DFT results

Compound; Case; Theory; Remark; Harmonic wavenumber [cm-1]
hydroxylated α-cristobalite SiO2(101) (single silanols, 4.9 OH/nm²); "band of the bend of OH bonded to Si (mixed with the Si-O stretch of OH bonded to Si; motion of the slab's own bonds; the higher in wavenumber of 2 such; one mode per cell) at the reacting site before the step O-SiMe3* + [AlMe2(OiPr)]2 → O-Al2Me3(OiPr)2* + SiMe4 (earlier: SiMe3(NMe2) binds at O-H and loses NMe2 as HNMe2), 1.6 nm² per periodic cell"; GGA-PBEsol; such values missed their lab check in r2SCAN+rVV10; 966